Formula; Symmetry; Case; Functional; Result
tetragonal Bi₁₅V₁₆AsO₆₄; I4̄m2, No. 119; -; DFT (r2SCAN); formation energy -2.08 eV/atom
rhombohedral ScGa(BO₃)₂(101̄4) surface; R3̄, No. 148; -; DFT (r2SCAN); adsorption energy of intact H₂ (r²SCAN) -0.18 eV
rhombohedral Ag₁₆RuTa₁₅O₄₈; R3̄, No. 148; -; DFT (r2SCAN); formation energy -2.14 eV/atom
Au2GeTe2Se; Cmc21; -; hybrid DFT (HSE06); computed energy gap 0.00 eV
orthorhombic RbAuTe; Pmma, No. 51; -; r²SCANh; "computed minimum direct band gap 1.71 eV; computed band gap with SOC 1.58 eV; ρ_calc 6.12 g cm⁻³; energy relative to competing phases -67 meV/atom"
orthorhombic Ti₃VN₂; Cmcm, No. 63; neutral Va_N; DFT (r2SCAN); vacancy-induced change in total magnetic moment 0.98 Bohr magnetons
cubic Ti(CO₃)₂; Pa3̄, No. 205; -; r²SCAN+rVV10; atomic volume 11.6 Å³/atom
tetragonal Sr₂HfO₄(001) surface; P4₂/ncm, No. 138; -; the study of adsorption in HSE06 (starting from r²SCAN's structures); F adsorption energy (HSE06) 0.81 eV
CsCl-type CaCd; -; -; DFT (r2SCAN); "ρ_calc 4.55 g cm⁻³; energy relative to competing phases -41 meV/atom; E_coh 1.95 eV/atom; electronic density of states at the Fermi level N(EF) 0.59 per eV per atom"
AgIn3As2Se2; P-4m2; -; HSE06 with spin-orbit coupling where it matters, at 300 K; m*_DOS,h (HSE06) 0.45 m_0
monoclinic NaBa₂Cu₃S₅; C2/m, No. 12; -; DFT (r2SCAN); magnetic moment 0.00 μ_B/atom
Ni9GaB8; Cmcm; (110) surface, no spin; DFT (r2SCAN); γ_surf 2.13 J m⁻²